Calculated properties

With r2SCAN+rVV10, we obtain for CaMg<sub>2</sub>Se<sub>3</sub> [P-3m1] a magnetization M of 0.0 μ_B/atom.
With r2SCAN, we obtain for Zr<sub>3</sub>Os<sub>2</sub>Hg<sub>2</sub> [P4/mmm] a magnetization M of 0.0 μ_B/atom.
With r2SCAN, we obtain for NiCu<sub>8</sub>Sn<sub>3</sub> [Cmcm] a magnetization M of 0.0 μ_B/atom.
Calculations on Ca<sub>2</sub>MnCr<sub>2</sub>VO<sub>8</sub> [Pc] with r2SCAN+U yield a magnetization M of 0.0 μ_B/atom.
Calculations on monoclinic gallium telluride with r2SCAN+rVV10 yield a magnetization M of 0.0 μ_B/atom.
With r2SCAN, we obtain for Sc<sub>4</sub>ZrNb<sub>3</sub>Al<sub>6</sub> [P6mm] a magnetization M of 0.0 μ_B/atom.
Calculations on Ti<sub>2</sub>MnFe<sub>3</sub>Ge<sub>2</sub> [P-4m2] with r2SCAN (remark: the magnetic order is undecided) yield a magnetization M of 0.1 μ_B/atom.
Calculations on CsTi4AsO2Te2 [P4/mmm] with r2SCAN (remark: the magnetic order is undecided) yield a magnetization M of 0.0 μ_B/atom.
Calculations on zinc nitride [R-3m] with r2SCAN yield a magnetization M of 0.0 μ_B/atom.
Calculations on NaRuO<sub>3</sub> [Pnma] with r2SCAN yield a magnetization M of 0.0 μ_B/atom.
With r2SCAN+U+rVV10, we obtain for PbBiMn<sub>2</sub>AlO<sub>8</sub> [Cm] a magnetization M of 0.0 μ_B/atom.
With r2SCAN+rVV10, we obtain for Cd<sub>14</sub>SnSe<sub>16</sub> [Cmm2] a magnetization M of 0.0 μ_B/atom.